dehydrated amorphous SiO2 with 1.4 free OH groups per nm² and strained, exposed Si atoms, reaction O-H* + Hf(NEtMe)4 → O-Hf(NEtMe)3* + HNEtMe (Hf(NEtMe)4 = tetrakis(ethylmethylamido)hafnium), cell footprint 1.45 nm², gas pressure set to 10 Pa by transition-state theory on r2SCAN+rVV10 (remark: this method missed its lab check on sticking probabilities; no saddle was found; one patch of a glass that a learned potential made; the path is probably at a poor site; the slab has a lower form; with estimated vibrations) => log10 of the net turnover frequency in s⁻¹ at 150 °C, neglecting competing reactions -4.9, log10 of the net turnover frequency in s⁻¹ at 250 °C, neglecting competing reactions -1.0, log10 of the net turnover frequency in s⁻¹ at 350 °C, neglecting competing reactions 1.5, log10 of the net turnover frequency in s⁻¹ at 450 °C, neglecting competing reactions 3.1